{"formula": "amorphous 1:4:1 indium-gallium-zinc oxide", "case": "Zn atom (bonded to 4 O; 3.10 Å from the defect) at an O vacancy holding one H (charge +1; as H on metal; the missing O was bonded to 1 In, 1 Ga and 1 Zn; nearest metals Ga at 2.1 Å, Zn at 2.1 Å, In at 2.7 Å, Ga at 2.7 Å and Zn at 3.1 Å)", "xc": "HSE06 on r2SCAN geometries", "remark": "such values missed their lab check; a learned potential made the glass", "QCC C_Q for Zn-67 [MHz]": -11.4}